Computed values

Compound; System; Method; Result
[Ta(CHO2)(OH)4(H2O)] in water; "distorted octahedral, singlet, ligand bound by 1 carboxyl O; ligand, in any protonation state: formate"; ωB97M-V/SMD//B3LYP-D4 with no outer waters; "HOMO energy -10.785 eV; LUMO energy (may be a diffuse state) 0.766 eV; continuum solvation energy -101.3 kJ/mol; dipole moment 2.73 D"
VO4³⁻ (aq); tetrahedral coordination, spin singlet; ωB97M-V/SMD//B3LYP-D4 with no outer waters; "HOMO energy -8.470 eV; LUMO energy (may be a diffuse state) 1.211 eV; continuum solvation energy -2110.1 kJ/mol; dipole moment (about the center of mass) 0.01 D"
aqueous [In(SO4)2(H2O)4]⁻; "octahedral, singlet, ligand bound by 2 sulfuryl O; ligand, in any protonation state: sulfate"; ωB97M-V/SMD//B3LYP-D4 with no outer waters; "HOMO energy -10.137 eV; LUMO energy (may be a diffuse state) 0.233 eV; continuum solvation energy -451.1 kJ/mol; dipole moment (about the center of mass) 22.13 D"
[Zn(C3H5O3)(H2O)5]+ in water; "octahedral, singlet, ligand bound by 1 carboxyl O, protonated at alcohol O; ligand, in any protonation state: L-lactate"; ωB97M-V/SMD//B3LYP-D4 with no outer waters; "HOMO energy -10.265 eV; LUMO energy (may be a diffuse state) 0.370 eV; continuum solvation energy -385.5 kJ/mol; dipole moment (about the center of mass) 17.76 D"
[MoF3(H2O)3] in water; octahedrally coordinated, quartet spin state; ωB97M-V/SMD//B3LYP-D4 with no outer waters; "HOMO energy -7.800 eV; LUMO energy (may be a diffuse state) 0.539 eV; continuum solvation energy -286.0 kJ/mol; dipole moment 20.43 D"
[Cd(OH)(H2O)5]+ in water; singlet state, octahedral geometry; ωB97M-V/SMD//B3LYP-D4 with no outer waters; "HOMO energy -10.092 eV; LUMO energy (may be a diffuse state) 0.321 eV; continuum solvation energy -398.5 kJ/mol; dipole moment (about the center of mass) 12.52 D"
[Ru(NH2OH)2(OH)(H2O)3]²⁺(aq); "octahedral, doublet, ligand bound by 2 amine N, protonated at O on N ×2; ligand, in any protonation state: hydroxylamine"; ωB97M-V/SMD//B3LYP-D4 with no outer waters; "HOMO energy -9.705 eV; LUMO energy (may be a diffuse state) -0.935 eV; continuum solvation energy -929.3 kJ/mol; dipole moment (about the center of mass) 10.10 D"
[NbF5(OH)]− in water; singlet state, octahedral geometry; ωB97M-V/SMD//B3LYP-D4 with no outer waters; "HOMO energy -12.119 eV; LUMO energy (may be a diffuse state) 0.247 eV; continuum solvation energy -233.7 kJ/mol; dipole moment (about the center of mass) 5.73 D"
[Cd(NH2OH)(H2O)5]²⁺(aq); "octahedral, singlet, ligand bound by 1 amine N, protonated at O on N; ligand, in any protonation state: hydroxylamine"; ωB97M-V/SMD//B3LYP-D4 with no outer waters; "HOMO energy -11.158 eV; LUMO energy (may be a diffuse state) 0.289 eV; continuum solvation energy -868.5 kJ/mol; dipole moment (about the center of mass) 3.84 D"
[WOF6]2− in water; spin singlet, pentagonal-bipyramidal coordination; ωB97M-V/SMD//B3LYP-D4 with no outer waters; "HOMO energy -11.242 eV; LUMO energy (may be a diffuse state) 0.818 eV; continuum solvation energy -826.1 kJ/mol; dipole moment (about the center of mass) 1.23 D"
H3PO4 in aqueous solution; "singlet, protonated at phosphoryl O ×3; ligand, in any protonation state: phosphate"; ωB97M-V/SMD//B3LYP-D4 with no outer waters; "HOMO energy -11.411 eV; LUMO energy (may be a diffuse state) 0.732 eV; continuum solvation energy -77.8 kJ/mol; dipole moment 5.22 D"
[Cu(CN)(H2O)3] in water; "roughly tetrahedral, singlet, ligand bound by 1 C; ligand, in any protonation state: cyanide"; ωB97M-V/SMD//B3LYP-D4 with no outer waters; "HOMO energy -8.809 eV; LUMO energy (may be a diffuse state) 0.707 eV; continuum solvation energy -129.2 kJ/mol; dipole moment 12.92 D"
[Cu(C2H4NO2)2]− in water; "distorted T-shaped, singlet, ligand bound by 2 amine N and 1 carboxyl O; ligand, in any protonation state: glycinate"; ωB97M-V/SMD//B3LYP-D4 with no outer waters; "HOMO energy -8.235 eV; LUMO energy (may be a diffuse state) 0.893 eV; continuum solvation energy -398.1 kJ/mol; dipole moment (about the center of mass) 22.19 D"
aqueous [Cu(NH2OH)(OH)]; "linear, singlet, ligand bound by 1 amine N, protonated at O on N; ligand, in any protonation state: hydroxylamine"; ωB97M-V/SMD//B3LYP-D4 with no outer waters; "HOMO energy -9.018 eV; LUMO energy (may be a diffuse state) 0.779 eV; continuum solvation energy -95.9 kJ/mol; dipole moment 7.48 D"
[GeCl3(OH)2]− in water; TBPY-5 geometry, singlet spin state; ωB97M-V/SMD//B3LYP-D4 with no outer waters; "HOMO energy -10.125 eV; LUMO energy (may be a diffuse state) 0.337 eV; continuum solvation energy -205.6 kJ/mol; dipole moment (about the center of mass) 1.99 D"
[Sr(C2H6O7P2)(H2O)5] in water; "square antiprismatic, singlet, ligand bound by 1 alcohol OH and 2 phosphoryl O, protonated at coordinated alcohol O and phosphoryl O ×2; ligand, in any protonation state: 1-hydroxyethane-1,1-diphosphonate"; ωB97M-V/SMD//B3LYP-D4 with no outer waters; "HOMO energy -9.701 eV; LUMO energy (may be a diffuse state) 0.393 eV; continuum solvation energy -323.1 kJ/mol; dipole moment 28.68 D"
[MoOF5]− in water; singlet state, octahedral geometry; ωB97M-V/SMD//B3LYP-D4 with no outer waters; "HOMO energy -12.560 eV; LUMO energy (may be a diffuse state) -1.786 eV; continuum solvation energy -203.5 kJ/mol; dipole moment (about the center of mass) 2.85 D"
[Mn(HO2)3(H2O)3]− in water; "distorted octahedral, sextet, ligand bound by 2 O and 1 OH, protonated at O ×2 and coordinated O; ligand, in any protonation state: peroxide"; ωB97M-V/SMD//B3LYP-D4 with no outer waters; "HOMO energy -7.896 eV; LUMO energy (may be a diffuse state) 0.818 eV; continuum solvation energy -344.5 kJ/mol; dipole moment (about the center of mass) 6.98 D"
aqueous [Co(C2H7NO)(OH)(H2O)3]⁺; "octahedral, quartet, ligand bound by 1 alcohol OH and 1 amine N, protonated at coordinated alcohol O; ligand, in any protonation state: ethanolamine"; ωB97M-V/SMD//B3LYP-D4 with no outer waters; "HOMO energy -9.179 eV; LUMO energy (may be a diffuse state) 0.581 eV; continuum solvation energy -322.1 kJ/mol; dipole moment (about the center of mass) 6.22 D"
aqueous [CoCl(OH)(H2O)3]; trigonal bipyramidal, quartet; ωB97M-V/SMD//B3LYP-D4 with no outer waters; "HOMO energy -9.371 eV; LUMO energy (may be a diffuse state) 0.567 eV; continuum solvation energy -167.6 kJ/mol; dipole moment 10.41 D"
[AuBr2(H2O)2]+ in water; square planar, spin multiplicity 1; ωB97M-V/SMD//B3LYP-D4 with no outer waters; "HOMO energy -10.601 eV; LUMO energy (may be a diffuse state) -2.983 eV; continuum solvation energy -347.5 kJ/mol; dipole moment (about the center of mass) 14.52 D"
[Mn(NH3)3(H2O)3]²⁺(aq); octahedral, S = 5/2; ωB97M-V/SMD//B3LYP-D4 with no outer waters; "HOMO energy -9.130 eV; LUMO energy (may be a diffuse state) 0.427 eV; continuum solvation energy -820.7 kJ/mol; dipole moment (about the center of mass) 3.13 D"
[Ta(C5HF6O2)(OH)4] in water; "distorted octahedral, singlet, ligand bound by 2 carbonyl O; ligand, in any protonation state: hexafluoroacetylacetonate"; ωB97M-V/SMD//B3LYP-D4 with no outer waters; "HOMO energy -9.797 eV; LUMO energy (may be a diffuse state) -0.672 eV; continuum solvation energy -72.1 kJ/mol; dipole moment 4.23 D"
[Au(C3H4N2)(H2O)3]3+ in water; "square planar, singlet, ligand bound by 1 ring N, protonated at ring N; ligand, in any protonation state: pyrazole"; ωB97M-V/SMD//B3LYP-D4 with no outer waters; "HOMO energy -10.651 eV; LUMO energy (may be a diffuse state) -2.882 eV; continuum solvation energy -1933.4 kJ/mol; dipole moment (about the center of mass) 7.65 D"